We ran HSE06 (partly with r2SCAN force constants) + T-matrix and Boltzmann transport on interstitial Si in α-Al2O3 (R-3c) (charge +4, no free-carrier scattering, 1e20 defects/cm³) (remark: the same calculation in r2SCAN missed its lab check on dopants that give free carriers; the defect's scattering is probably a little low) and found that its mode-averaged phonon-defect scattering rate at ν = 2 THz is 3.1 ns⁻¹, its mode-averaged phonon-defect scattering rate at ν = 3 THz is 16 ns⁻¹, its mode-averaged phonon-defect scattering rate at ν = 4 THz is 52 ns⁻¹, its mode-averaged phonon-defect scattering rate at ν = 6 THz is 350 ns⁻¹, its mode-averaged phonon-defect scattering rate at ν = 8 THz is 260 ns⁻¹ and its mode-averaged phonon-defect scattering rate at ν = 12 THz is 280 ns⁻¹.

When C14 WBe2 (P63/mmc) (r2SCAN structure) is calculated with LAK + Boltzmann transport with a constant mean free path (remark: the same calculation in r2SCAN missed its lab check; the mean Hall coefficient's sign depends on the scattering that is assumed), the Hall carrier density at 295 K from the absolute value of the average Hall coefficient is 1.08 ×10²² cm⁻³ and the Hall mobility per nm of mean free path at 295 K is 2.92 cm²/(V s).

We ran harmonic transition-state theory on rev-vdW-DF2 on CH3CH2CH2CH* dissociation to CH3CH2CH2C* + H* on the Al3Sc(111) surface exposing both Al and Sc (remark: this method missed its lab check on barriers) and found that its log10(k_1/s⁻¹), forward step, T = 200 °C is 1.6, its log10(k_1/s⁻¹), forward step, T = 300 °C is 3.7, its log10(k_1/s⁻¹), forward step, T = 400 °C is 5.1 and its log10 of the reverse rate constant in s⁻¹ at 300 °C, per site at unit coverages is 7.1.

When the recoil ejection of SiF3 from the surface of HF-modified H:Si0.5Ge0.5(100)-(2×1) (2.4 added HF/nm², originally one H per dimer atom) (kick along the outward normal to the group SiF3 as a whole, which has 1 Si-Ge bond to the surface and whose Si lies 1.01 Å below the highest atom, 1.22 nm² cell at 0 K) is calculated with RPBE on r2SCAN geometries (remark: not checked against measurements), the frozen-fragment dissociation energy for loss of neutral SiF3 is 2.55 eV.

We ran r2SCAN on a substitutional vanadium impurity at the Hf site in monoclinic HfO2 (net spin 0 μB at charge +1 and 1 μB at charge 0) (remark: such energies were too low in their lab check) and found that its vertical emission energy for radiative electron capture at charge state +1 is 2.30 eV and its vertical defect-to-conduction-band transition energy, initial charge 0 is 4.09 eV.

We ran r2SCAN+rVV10 on a gain peak (mostly the O-H stretch of hydrogen-bonded OH bonded to Si) in the infrared difference spectrum (after less before, reacting groups only, field normal to the surface, 20 cm-1 line width) of the step O-H* + SiPh(OMe)3 → O-SiPh(OMe)2* + MeOH on amorphous SiO2 with 4.1 OH per nm² (1.5 nm² cell) (remark: such values missed their lab check in r2SCAN+rVV10; one small patch, and a learned potential made the glass; the product may have lower forms) and found that its harmonic vibrational frequency is 3474 cm^-1.

We ran RPBE//rev-vdW-DF2 on the reaction Ru(hfac)2(CO)2* → Ru(hfac)2(CO)* + CO* on Ru(0001) (hfac: hexafluoroacetylacetonate) (remark: the top lies below the separated reactants or products) and found that its transition-state energy referenced to the vapour-phase reactant is 0.56 eV.

We ran r2SCAN on r2SCAN+rVV10 geometries on intact adsorbed iPrOH on pristine molybdenum (110) substrate (coverage 0.89 per nm²) and found that its work function of the adsorbate-covered surface is 3.62 eV.

We ran r2SCAN ΔSCF on a Ga self-interstitial neighboring a substitutional C impurity at the O site in β-Ga2O3 (C2/m) (charge +3, on the Ga site with 4 O at 1.84 to 1.87 Å and the O site with 3 Ga at 1.84 to 1.94 Å, atom: C with 1 O at 1.56 Å and 3 Ga at 1.91 to 2.01 Å, part of the defect) (remark: such values missed their lab check) and found that its C 1s initial-state CLS vs. C_i (q = +4) is -6.29 eV.

We ran ωB97M-V/C-PCM//B3LYP-D4 on the aqueous cleavage of the Si-H bond of Si(SiH3)(PH2)(OH)-H (a cluster model of silicon with phosphorus) by HF (3 further explicit waters, etchant at 1 mol/L, associative path) (remark: this method missed its lab check) and found that its relative Gibbs energy of the pre-reactive complex (25 °C, separated reactants as zero) is 24.3 kJ mol⁻¹, its relative Gibbs energy of the intermediate adduct (25 °C, separated reactants taken as zero) is 61.6 kJ mol⁻¹, its free energy of the second transition state (Si–H bond breaking and hydrogen transfer) with respect to the isolated reactants at 25 °C is 69.6 kJ mol⁻¹ and its product-complex free energy at 25 °C, referenced to the free reactants is -80.7 kJ mol⁻¹.

We ran HSE06 on r2SCAN geometries on an In atom (neighbours O at 2.09, 2.11, 2.14, 2.20, 2.23 and 2.37 Å; nearest metal In at 3.02 Å; 4.89 Å from the defect) at an O vacancy (charge +1; the missing O was bonded to 1 Ga and 2 Zn; nearest metals Zn at 1.8 Å, Zn at 2.6 Å, Ga at 3.5 Å, Zn at 3.6 Å and Zn at 3.6 Å) in non-crystalline InGaZnO4 (remark: not checked against measurements; a learned potential made the glass; it may ionize in a larger cell; this method's Ga and In couplings were 30 to 70% too small in two measured radicals; the isotropic part lacks core polarization; this form is never the stable one in HSE06) and found that its ¹¹⁵In isotropic hyperfine coupling constant is 36.9 MHz, its principal value of A(¹¹⁵In) with the smallest magnitude is 35.5 MHz, its A_mid(¹¹⁵In) (hyperfine principal value of intermediate magnitude) is 35.7 MHz and its ¹¹⁵In A-tensor principal value (largest by absolute value) is 39.7 MHz.

We ran rev-vdW-DF2 with HSE06 band edges on a F interstitial in diamond-cubic Ge (with the pure elements as reservoirs) (remark: an unsure finite-size correction; a lower state may be missing; not checked against measurements) and found that its defect formation energy E^f for a mid-gap Fermi level is -2.11 eV and its thermodynamically stable charge state at E_F = E_VBM + E_g/2 is -1 e.

When N on a lattice site neighboring Al on a lattice site in diamond cubic Si (Fd-3m) (charge -1, spin 1/2, about Cs symmetry, nucleus: Si with 3 Si at 2.33 Å, with the most spin) is calculated with DD-PBE0 on HSE06 geometries, the Voronoi spin population of the atom is 0.484 electrons.

We ran r2SCAN on HSE06 geometries on an O self-interstitial in rutile SnO2 (charge +1, spin 1/2, about C1 symmetry, nucleus: Sn with 6 O at 1.96 to 2.11 Å, 2.11 Å from the atom with the most spin) and found that its Voronoi spin population of the atom is 0.000 electrons.

When W at the Rh(111)/3C-SiC(111) coincidence interface with Si-terminated SiC (one solute atom per 0.75 nm², matched at 4:3 surface cells, rotated by 30°, SiC strained by 0.7% and 0.7%) is calculated with r2SCAN (remark: not checked against measurements; an idealized interface, with no sites tried inside the SiC; the conductor would break within itself first), the surface segregation energy E_seg^surf relative to substitution in bulk Rh, solute on the Rh fracture surface (negative if bound) is -0.37 eV.

When the added Ni atom (originally bonded to 4 Cl) carrying 2 acac (the surface has 2 Cl fewer) on (10-14) surface of NiCl2 with one extra NiCl2 unit (1.44 nm² cell) is calculated with r2SCAN+rVV10, the q_Bader(Ni) is 1.29 e, the total net charge on the ligands (Bader) is -1.25 e, the outward shift of the Ni atom is 0.61 angstrom, the minimum bond length of the Ni atom to the surface is 2.32 angstrom and the number of surface bonds retained by the Ni atom is 1.

When the gas-phase dissociation 1-C6H12 → CH2CHCH2CH2 + C2H5 (parent molecule: 1-hexene) is calculated with B2GP-PLYP-D3(BJ)//ωB97X-D3(BJ) (remark: not checked against measurements), the dissociation energy at 0 K is 3.62 eV.

We ran HSE06 on a Ge atom (bonded to 1 H at 1.52 Å, 2 O at 1.76 to 1.77 Å and 1 Ge at 2.45 Å; 1.1 Å into the amorphous GeO2 from the interface) in a stack of atomistic model 2 of GeO2 on the (001) surface of germanium (remark: one small model of the interface) and found that its net charge on Ge from ground-state IAO population analysis is 0.96 e.

We ran B2GP-PLYP-D3(BJ)//ωB97X-D3(BJ) on gaseous Rh(thd)(CO)2 (name: dicarbonyl(2,2,6,6-tetramethyl-3,5-heptanedionato)rhodium) (remark: not checked against measurements) and found that its IE_v is 8.43 eV, its adiabatic ionisation potential (AIP) is 8.25 eV, its AEA is 0.83 eV and its VDE of the anion is 2.05 eV.

When gaseous SnEt2 (name: diethyltin) is calculated with ωB97M-V without VV10//ωB97X-D3(BJ), the total dipole moment is 0.50 D.

When the reaction Ti(N(CH3)2)(NH2)* → Ti(N(CH3)2)(NH)* + H* on N/Ti-terminated TiN(100) is calculated with optB88-vdW//rev-vdW-DF2 (remark: the same calculation in rev-vdW-DF2 missed its lab check; the barrier may be too low, as DFT didn't follow the whole path), the activation energy from the adsorbed reactant is 0.83 eV.

When a Ga atom (with a share of the trapped electrons; neighbours O at 1.95, 1.98 and 2.02 Å; nearest metal In at 2.84 Å; 4.28 Å from the defect) at an O vacancy holding one H (charge -1; as H on metal; the missing O was bonded to 1 In and 2 Ga; nearest metals Ga at 1.6 Å, Ga at 2.2 Å, In at 2.5 Å, Ga at 2.7 Å and Ga at 3.5 Å) in amorphous 2:3:1 indium-gallium-zinc oxide is calculated with HSE06 on r2SCAN geometries (remark: such values missed their lab check; a learned potential made the glass; it may ionize in a larger cell; metals trap two of the electrons, and in HSE06 such forms are almost never as stable as charge +1), the ⁷¹Ga C_Q is -19.8 MHz and the η_Q is 0.59.

We ran optB86b-vdW on a parallel bilayer of MoSe2 on WSe2 sliding from AbA BcB to AbA CaC stacking (sites lettered from the bottom, anions in capitals, strained to a common lattice) (remark: not checked against measurements; sensitive to the choice of valence shells) and found that its interlayer binding energy (in AbA BcB stacking) is 24.77 meV/Å², its sliding barrier (out of AbA BcB stacking) is 16.83 meV per unit cell, its sliding barrier per area (out of AbA BcB stacking) is 1.791 meV/Å², its interlayer sliding barrier starting from the AbA CaC configuration is 15.74 meV per unit cell and its peak interlayer shear stress (out of AbA BcB stacking) is 474 MPa.

When a substitutional Sr impurity at the Zr site in tetragonal ZrO2 (with the pure elements as reservoirs) is calculated with rev-vdW-DF2 with HSE06 band edges (remark: not checked against measurements), the defect formation energy E^f for a mid-gap Fermi level is 3.62 eV and the thermodynamically stable charge state at E_F = E_VBM + E_g/2 is -2 e.

When the splitting of the B–O bond of BF2-OSi(OH)3 (a molecular model of borosilicate glass) on reaction with H3PO4 in water (3 further explicit waters, etchant at 1 mol/L, an alternative to the lowest path found, associative path) is calculated with ωB97M-V/SMD//B3LYP-D4 (remark: this method missed its lab check; rough, as a constrained structure stands in for a saddle), the largest free energy barrier at 25 °C measured from the reactants or any preceding minimum is 77.6 kJ mol⁻¹.

We ran harmonic transition-state theory on RPBE//rev-vdW-DF2 on the reaction acac* → CH3C(O)CHC(CH2)O* + H* on Si-terminated CoSi2(111) (acac: acetylacetonate) and found that its log10(k_1/s⁻¹), forward step, T = 200 °C is 4.7, its log10(k_1/s⁻¹), forward step, T = 300 °C is 5.9, its log10(k_1/s⁻¹), forward step, T = 400 °C is 6.8 and its log10 of the reverse rate constant in s⁻¹ at 300 °C, per site at unit coverages is 5.7.

We ran HSE06+rVV10 on r2SCAN+rVV10 geometries on one Sn atom on free-standing monolayer 1H-WSe2 with O in place of one Se of the upper face (remark: not checked against measurements; assumes that the spin changes freely) and found that its out-of-plane diffusion barrier across the sheet from the top side, from the landing site is 4.60 eV and its energy barrier for penetration through the sheet from below, measured from the landing site is 4.34 eV.

When a single gas-phase pair of neutral O and Lu atoms (lowest electronic state found, relative to the separate atoms) is calculated with scalar-relativistic CCSD(T) (remark: not checked against measurements), the pair potential V(r) at r = 0.5 Å is 830.6 eV, the pair potential V(r) at r = 0.6 Å is 453.0 eV, the pair potential V(r) at r = 0.7 Å is 250.0 eV, the pair potential V(r) at r = 0.8 Å is 139.0 eV, the pair potential V(r) at r = 0.9 Å is 77.36 eV and the pair potential V(r) at r = 1 Å is 43.03 eV.

We ran PBEsol ΔSCF on r2SCAN+rVV10 geometries on a surface Ti atom (bonded to 8 Si, and to S of the adsorbate; level with the adsorbate-free surface's top heavy atom) beside intact adsorbed BuSH on bare (001) surface of C54-TiSi2 (coverage 0.64 per nm²) (remark: its lab check passed, but had no case like this; the thin slab distorts; the surface is metastable, as it has a lower form) and found that its Ti 2p3/2 chemical shift referenced to the substrate's own Ti 2p3/2 line is 0.47 eV.

We ran scalar-relativistic MP2 on a single gas-phase pair of neutral Ar and Te atoms (lowest electronic state found, head-on collision, by centre-of-mass energy) (remark: not checked against measurements) and found that its distance of closest approach r_0 at E = 1 eV is 2.575 angstrom, its distance of closest approach r_0 at E = 3 eV is 2.078 angstrom, its distance of closest approach r_0 at E = 10 eV is 1.735 angstrom, its distance of closest approach r_0 at E = 30 eV is 1.454 angstrom, its distance of closest approach r_0 at E = 100 eV is 1.142 angstrom and its distance of closest approach r_0 at E = 300 eV is 0.853 angstrom.

We ran HSE06 on LaNi5P3 (Cmcm) (r2SCAN structure, axes a < c < b) and found that its ρλ along the a axis at constant λ is 14.9 ×10⁻¹⁶ Ω m², its product of bulk resistivity and electron mean free path for current along b, with constant mean free path is 20.2 ×10⁻¹⁶ Ω m², its resistivity–mean free path product for transport along c, constant-λ approximation is 20.5 ×10⁻¹⁶ Ω m² and its ρ·λ (constant-MFP model, with ρ taken as 3/Tr σ) is 18.1 ×10⁻¹⁶ Ω m².

When an interstitial O2 molecule in 4:2:3 amorphous In-Ga-Zn oxide (ratio In:Ga:Zn) (at a site beside a void where it rests at charge 0 as a triplet O2 molecule, with O bonded to no metal, and O bonded to In at 2.59 Å, Fermi level at the conduction band minimum, against O2 gas) is calculated with HSE06 (remark: a learned potential made the glass; not checked against measurements, and a related check on crystals missed; without dispersion; one site in one model; includes a lasting rearrangement of the glass), the defect formation energy E^f[X^q] for q = -1 is 0.25 eV.